DFT results

- Pd<sub>3</sub>Au<sub>3</sub>Sn<sub>2</sub> (Pmm2, orthorhombic), lattice fixed to that of Pd<sub>3</sub>Cu<sub>3</sub>Sn<sub>2</sub>: PBEsol electronic density of states near the Fermi level (within about 0.2 eV) 0.325 states/eV per atom
- Hf<sub>2</sub>N (P4<sub>2</sub>/mnm, tetragonal), (001) plane strained biaxially by +1.2%: AM05 electronic density of states near the Fermi level (within about 0.2 eV) 0.420 states/eV per atom
- NbWS<sub>3</sub>Se (P3m1, trigonal), (0001) plane strained biaxially by +3%, remaining dimensions unchanged: GFN1-xTB (tight binding) (remark: doubtful: it relaxed to a cell whose proportions differ from the given one's by over 8%) electronic density of states near the Fermi level (within about 0.2 eV) 0.814 states/eV per atom, elastic strain energy 17.27 meV per atom, mean in-plane stress σ<sub>∥</sub> (positive = tensile) 5.010 GPa
- MnFe<sub>3</sub> (C2/m, monoclinic): PBE (remark: doubtful) electronic density of states near the Fermi level (within about 0.2 eV) 1.365 states/eV per atom, Fermi-surface average of v<sub>F</sub> 2.483 10⁵ m/s, near-E<sub>F</sub> spin polarization 10.70 %, largest on-site spin moment 1.872 Bohr magnetons
- AgSi<sub>3</sub> (P-6m2, hexagonal): rSCAN (remark: doubtful) electronic density of states near the Fermi level (within about 0.2 eV) 0.358 states/eV per atom, Fermi-surface average of v<sub>F</sub> 10.18 10⁵ m/s
- PtBi<sub>2</sub> (I4/mmm, tetragonal), (001) plane strained biaxially by +1%: PBE+D3(BJ) electronic density of states near the Fermi level (within about 0.2 eV) 0.449 states/eV per atom, elastic strain energy 1.854 meV per atom, mean in-plane stress σ<sub>∥</sub> (positive = tensile) 1.081 GPa
- Sr<sub>2</sub>TiOsS<sub>6</sub> (I4/m, tetragonal): PW91 electronic density of states near the Fermi level (within about 0.2 eV) 0.643 states/eV per atom
- Fe2Co4GePb (P4/mmm): PBEsol (remark: doubtful) electronic density of states near the Fermi level (within about 0.2 eV) 0.761 states/eV per atom
- InGaSbAs (R3m, rhombohedral): PBE electronic density of states near the Fermi level (within about 0.2 eV) 0.115 states/eV per atom
- Ca2TiTaO6 (P4/mmm): PBE electronic density of states near the Fermi level (within about 0.2 eV) 0.211 states/eV per atom
- Ti<sub>3</sub>PtSi<sub>4</sub> (Pm, monoclinic), under uniaxial strain of +2% in the [001] direction: PBEsol electronic density of states near the Fermi level (within about 0.2 eV) 0.626 states/eV per atom
- PbSnZnS<sub>3</sub> (I4mm, tetragonal): PBE (remark: doubtful) electronic density of states near the Fermi level (within about 0.2 eV) 0.054 states/eV per atom